Calculated properties

formula & space group & system & functional & remark & result \\
\hline
beta-Si₃N₄ & P6₃/m & Hf-on-Si substitution, most favourable atomic arrangement for each defect charge & r²SCAN & not checked against measurements & acceptor ionization energy (0/-1) 4.08 eV; pressure coefficient of the energy separation from the VBM up to the (0/-1) level 10 meV/GPa; shift per unit pressure of the (0/-1) trap depth measured from the conduction band edge, EC − ET 5 meV/GPa \\
polar Pca2₁ ZrO₂ containing Cr on 6.25% of cation sites together with compensating O-site vacancies on 1.56% of O sites & - & fully relaxed at zero stress, one Zr₃₀Cr₂O₆₃ special quasirandom structure, uniform switching path that exchanges the polar and spacer layers & r²SCAN & not checked against measurements & polarization switching barrier 33.6 meV per formula unit; total energy change on polarization reversal with the dopant configuration frozen 17.7 meV per formula unit; spontaneous polarisation along c, taken as half the switched charge 43.5 μC/cm2 \\
reaction Ir(MeCp)* + H* → Ir* + MeCpH* on Ir(211) & - & MeCpH: 1-methylcyclopentadiene & rev-vdW-DF2 & the saddle is only one stage's, and another may be higher; the barrier may be too low, as DFT didn't follow the whole path; DFT didn't follow the whole path & dTS(Ir-C), breaking bond 3.42 Å; C-H separation at the saddle point for the nascent bond 1.10 Å; TS imaginary mode frequency with a frozen slab (absolute value) 43 1/cm; net Bader charge of the adsorbate at the transition state -0.13 e; ZPE(TS) − ZPE(reactant state) 0.10 eV \\
GaMe3 adsorbed on α-cristobalite SiO2(101) with 4.9 single silanols per nm² & - & coverage 0.61 per nm², intact & r2SCAN+rVV10 & - & net Bader charge of the adsorbate 0.00 e; vacuum-level change caused by the adsorbate 0.01 eV \\
hydroxylated HfO₂(-111) in the monoclinic phase, with terminal OH at 2.3 per nm², bridging OH at 2.3 per nm² and H₂O at 2.3 per nm² & - & etch step HBr(g) → Br (on 1 Hf) + H (on 1 O) (HBr splitting its H-Br bond, starting over Hf and O), A = 1.31 nm² per surface cell & RPBE//r2SCAN+rVV10 & not checked against measurements & energy of the product relative to the separated reactants -0.75 eV; relative energy of the most energetically favourable product found for the same dissociation (separated reactants taken as zero, bonding possibly unlike that in the equation) -0.75 eV \\
the reaction Ta(N(CH3)2)5(g) + 2 SiCl4(g) + 3/2 H2(g) → TaSi2(s) + 5 HCN(g) + 5 CH4(g) + 8 HCl(g) & - & - & r2SCAN+rVV10//rev-vdW-DF2 & this method missed its lab check, putting depositions too far uphill & electronic energy of reaction 13.13 eV; reaction free energy at 200 °C with each gas at 1 bar 2.20 eV; reaction free energy at 300 °C with each gas at 1 bar 0.19 eV; reaction free energy at 400 °C with each gas at 1 bar -1.81 eV \\
a bilayer of H-WSTe (Te-W-S from the bottom) on MoSe2 in AbA CaC stacking & - & sites lettered from the bottom, anions in capitals, strained to a common lattice & rev-vdW-DF2 & not checked against measurements & valence band edge Ev relative to the vacuum above the top surface -6.001 eV; CB edge position vs. top vacuum level -5.326 eV \\
aqueous acid attack by H₃O⁺ on cluster-modeled SiO₂ (Si(OSiH₃)₂(OCH₃)-OSiH₃) with hydrolytic Si-O bond rupture & - & 3 extra explicit H2O, [etchant] = 1 M, associative pathway & r2SCAN-D4/SMD//B3LYP-D4 & this method missed its lab check; probably too high, as the hydronium must stay beside the bond & overall free-energy barrier ΔG‡ (25 °C, largest climb from the reactants or any earlier minimum) 85.9 kJ/mol; log10(k_Eyring/s⁻¹) per bond at 25 °C with 1 mol/L etchant -2.3 \\
gas-phase dissociative electron attachment e⁻ + MoCp(allyl) → MoCp⁻ + allyl & - & - & B2GP-PLYP-D3(BJ)//ωB97X-D3(BJ) & not checked against measurements; a ground state's spin is unsure & thermochemical threshold at 0 K 2.97 eV \\
amorphous phase of In-Ga-Zn-O with 2:1:2 cation stoichiometry & - & O atom (bonded to 2 In and 1 Zn; 3.34 Å from the defect) at interstitial H (charge +1; as a hydroxyl; nearest metals In at 2.6 Å, Zn at 2.7 Å, In at 2.7 Å, In at 2.7 Å and In at 2.8 Å) & r²SCAN & not checked against measurements; a learned potential made the glass; without the cell's charged background, about 0.2 eV higher per unit of positive charge; with the core hole its sign may differ & initial-state ΔBE(O 1s) vs. the O mean in the defect-free film -0.20 eV; initial-state contribution to the O 1s binding energy shift, referenced to the same atom with no defect present 0.04 eV \\
3-layer stack of BN in Ab Ca Ab stacking & - & stacking sequence read from the bottom up, capital letters denote anions & LDA & not checked against measurements & mean electrostatic potential at the atomic positions in layer 2 referenced to that in layer 1 (bottom layer counted first) -126.4 mV; mean electrostatic potential at the atomic positions in layer 3 referenced to that in layer 2 (bottom layer counted first) 126.4 mV \\
SiH₂F₂* → SiH₂F* + F* on C49 TiSi₂(021) (Si-terminated, a < c < b setting) & - & - & optB88-vdW//rev-vdW-DF2 & not checked against measurements & reaction energy for separately adsorbed reactants and products -0.60 eV \\
HfZrO₄ & Cmmm & As-on-Zr substitution & HSE06 & this method missed its lab check & q_max (stable charge states) 1 e; lowest thermodynamically stable charge state -1 e \\
Re adatom on suspended graphene with a double vacancy in which 4 of the edge carbons are substituted by O & - & - & r2SCAN+rVV10 & not checked against measurements; the atom falls into the opening, which then holds it; a hop in from further out wasn't calculated; leaving the opening costs more & Eb for penetration through the sheet, from the landing site 0.00 eV \\
cubic Y₂O₃ & - & Y vacancy defect, charge +1, spin 1, on the Y site with 6 O at a mean 2.28 Å, about C1 symmetry, nucleus: Y with 6 O at 2.21 to 2.33 Å, 2.28 Å from the atom with the most spin & DD-PBE0 on HSE06 geometries & the state is in doubt & local spin population from Voronoi analysis -0.009 electrons \\
the transition state of the gas-phase silylation RhCl3 + SiH4 → Rh(SiH3)Cl2 + HCl & - & triplet path & ωB97X-D3(BJ) & - & length of the breaking Rh–Cl bond 2.30 Å; Mayer bond order of the scissile rhodium–chlorine bond 0.84; length of the breaking H–Si bond 2.14 Å; Mayer bond order of the scissile hydrogen–silicon bond 0.10; r(Rh–Si) for the bond being formed 2.40 Å; Rh–Si Mayer bond order (forming bond) 0.74 \\
the gas-phase dissociative electron attachment e⁻ + WF5(NHMe) → WF5⁻ + NHMe & - & - & B2GP-PLYP-D3(BJ)//ωB97X-D3(BJ) & not checked against measurements & thermochemical threshold at 0 K 1.16 eV \\
gaseous CHCl3 & - & name: trichloromethane & B2GP-PLYP-D3(BJ)//ωB97X-D3(BJ) & not checked against measurements & EA (adiabatic, anion made up of loosely associated fragments) 1.03 eV; vertical detachment energy of the anion (weakly bound fragments) 4.13 eV \\
amorphous InGaZnO₄ surface at a coverage of 6.9 OH per nm² & - & surface Zn atom (bonded to 3 O, and to I of the adsorbate; 0.8 Å below the adsorbate-free surface's top heavy atom) beside reacted SiH2I2 (split into SiH2 (on O), I (on Zn) and I (on In)), adsorbed at a surface density of 0.86 × 10¹⁴ per cm² & PBEsol ΔSCF on r2SCAN+rVV10 geometries & its lab check passed, but had no case like this; one small patch, and a learned potential made the glass; the surface is metastable, as it has a lower form; other products may be lower & Zn 2p3/2 chemical shift referenced to the substrate's own Zn 2p3/2 line 0.51 eV \\
gas-phase ion-pair formation e⁻ + In(allyl)Me2 → InMe2⁺ + allyl⁻ + e⁻ & - & - & r2SCAN-D4//ωB97X-D3(BJ) & not checked against measurements & thermochemical threshold at 0 K 7.35 eV \\
gas-phase Pt(CO)₂⁺ production via e⁻ + Pt(CO)₂(NH₃) → Pt(CO)₂⁺ + NH₃ + 2e⁻ & - & - & ωB97M-V//ωB97X-D3(BJ) & not checked against measurements & thermochemical threshold at 0 K 9.16 eV \\
the gas-phase dissociative electron attachment e⁻ + ZnMe2(py) → ZnMe(py) + CH3⁻ & - & py: pyridine & B2GP-PLYP-D3(BJ)//ωB97X-D3(BJ) & not checked against measurements & thermochemical threshold at 0 K 3.07 eV \\
cyclo[C(C(C)(CH₃))CHCHC(CO)CHCH]* → cyclo[C(C(C)(CH₂))CHCHC(CO)CHCH]* + H* on Ru(10-11) & - & - & r2SCAN+rVV10//rev-vdW-DF2 & the same calculation in rev-vdW-DF2 missed its lab check & activation energy from the adsorbed reactant 0.65 eV \\
gaseous [GaH3]2 & - & name: gallium trihydride dimer & ωB97M-V without VV10//ωB97X-D3(BJ) & not checked against measurements & isotropic static electronic polarizability 9.72 Å3 \\
the aqueous conversion of [Zr(C3H2O4)2(H2O)4] (square antiprismatic, singlet, ligand bound by 4 carboxyl O) to [Zr(C3H2O4)2(H2O)3] (capped trigonal prismatic, singlet, ligand bound by 4 carboxyl O) & - & balanced by liquid water; ligand, in any protonation state: malonate & LC-ωPBE-D3(BJ)/SMD//B3LYP-D4 with no outer waters & not checked against measurements & standard-state Gibbs free energy change (25 °C) -10.4 kJ/mol \\
rutile TiO₂ supercell (8 formula units) containing 1 interstitial H plus 1 Al substituting for Ti & - & pseudomorphic (110) film on MoO₂, lowest-energy arrangement identified, space group P1, parent rutile axes, a ≤ b, single-domain constant-strain response at 0 K & LDA & the same calculation in r2SCAN+rVV10 missed its lab check; undoped rutile TiO2 comes out much too soft & ⟨εs⟩ 53.8; static dielectric constant εs normal to the film plane 48.6; εs along a 40.4; static dielectric tensor component εbb 42.5; static dielectric constant along c 78.3 \\
Si(111) with a single hydrogen atom chemisorbed on each first-layer silicon atom & - & etch step (*Si)SiH2(OH) + HCl(g) → *SiH + SiH2Cl(OH)(g) (HCl breaking the last Si-Si back bond), 1.15 nm² slab model & r2SCAN+rVV10 & its k-points omit Γ, so the gap may be too wide & E_HOMO (slab, before reaction, vs. vacuum) -5.25 eV; vacuum-aligned LUMO level of the starting slab -3.82 eV; vacuum-aligned highest occupied level of the product slab, free of gaseous products -5.05 eV \\
a-Al₂O₃ with a surface OH coverage of 7.2 per nm² & - & MoOCl4 adsorbed on a full inhibitor layer of bis(dimethylamino)dimethylsilane (bound by SiMe2(NMe2)2 + H* → SiC4H12N* + C2H7N; 1.8 per nm²), less one molecule per cell,, 1.11 nm² surface unit cell, gas-phase pressure of 10 Pa & transition-state theory on r2SCAN+rVV10 & not checked against measurements; one patch of a glass that a learned potential made; the slab has a lower form; with estimated vibrations & log10 θeq of the intact molecule at 400 °C, neglecting reactions -5.8 \\
gas-phase dissociative electron attachment e⁻ + AlCl(NHMe) → AlCl + NHMe⁻ & - & - & CCSD(T)//ωB97X-D3(BJ) & not checked against measurements & thermochemical threshold at 0 K 1.74 eV \\
gas-phase dissociation SiH2(NHtBu)2⁺ → SiH2(NHtBu)⁺ + NHtBu & - & - & ωB97M-V//ωB97X-D3(BJ) & not checked against measurements & E_diss at 0 K 2.50 eV \\
magnesium-doped tetragonal ZrO₂ (space group P42/nmc) with Mg on 3.12% of its cation sites and compensating vacancies on 1.56% of its O sites & - & unstressed, disorder represented by a single Zr₃₁MgO₆₃ quasirandom cell & r2SCAN+rVV10 & not checked against measurements & one third of the trace of the optical dielectric tensor 5.03 \\
clean Mo(110) surface & - & C atom (bonded to H and 2 C) of intact adsorbed Pt(MeCp)Me3, adsorbed at a surface density of 0.89 × 10¹⁴ per cm² & r2SCAN on r2SCAN+rVV10 geometries & partly dissociated, with a bond stretched by over 18% & ground-state QTAIM charge of C 0.01 e; Bader charge on core-ionised C, counting the hole's positive charge -1.22 e; ΔN_Bader of the adsorbate (core-hole state minus ground state, overestimates charge transfer) 0.78 \\